DFT results

* largely disordered NiZr on amorphous Al2O3 with 2 O/nm² between them: r²SCAN (remark: a learned potential made the glass; this method failed its lab check) EWF 3.456 eV
* crystalline Ti3ScN4 on amorphous Al2O3: r²SCAN (remark: a learned potential made the glass; this method failed its lab check) EWF 3.278 eV
* a-Al2O3/crystalline Zr3TaC4 interface, with 7 O/nm² at the interface: r²SCAN (remark: a learned potential made the glass; this method failed its lab check) EWF 3.980 eV
* a-HfO2/Pd3Sr interface: r²SCAN (remark: a learned potential made the glass; this method failed a lab check: effective work function on HfO₂) EWF 4.060 eV
* a-ZrO2/AlCu interface: r²SCAN (remark: a learned potential made the glass; this method failed a lab check: effective work function on HfO₂) EWF 3.696 eV
* a-HfO2/PtW interface: r²SCAN (remark: a learned potential made the glass; this method failed a lab check: effective work function on HfO₂) EWF 4.344 eV
* a-HfSiO4/crystalline TaVC2 interface, with 7 O/nm² at the interface: r²SCAN (remark: a learned potential made the glass; this method failed its lab check) EWF 4.308 eV
* Be3W on amorphous HfO2: r²SCAN (remark: a learned potential made the glass; this method failed a lab check: effective work function on HfO₂) EWF 3.669 eV
* a-Al2O3/Nb3Ti interface: r²SCAN (remark: a learned potential made the glass; this method failed a lab check: effective work function on HfO₂) EWF 3.815 eV
* largely disordered IrTi on amorphous HfO2 with 4.5 O/nm² between them: r²SCAN (remark: a learned potential made the glass; this method failed its lab check) EWF 4.208 eV
* a-SiO2/Ta3W interface: r²SCAN (remark: a learned potential made the glass) EWF 4.146 eV, work function Φ of the detached electrode 3.896 eV
* a-Al2O3/crystalline NbYN2 interface, with 7 O/nm² at the interface: r²SCAN (remark: a learned potential made the glass; this method failed its lab check) EWF 5.062 eV
* a-Al2O3/crystalline Ir3Rh interface, with 4.5 O/nm² at the interface: r²SCAN (remark: a learned potential made the glass; this method failed its lab check) EWF 6.143 eV
* a-HfO2/crystalline NbRh interface, with 7 O/nm² at the interface: r²SCAN (remark: a learned potential made the glass; this method failed its lab check) EWF 4.488 eV
* a-HfSiO4/crystalline Os3Pt interface, with 2 O/nm² at the interface: r²SCAN (remark: a learned potential made the glass; this method failed its lab check) EWF 5.478 eV
* Ni3Sn on amorphous ZrO2: r²SCAN (remark: a learned potential made the glass; this method failed a lab check: effective work function on HfO₂) EWF 4.283 eV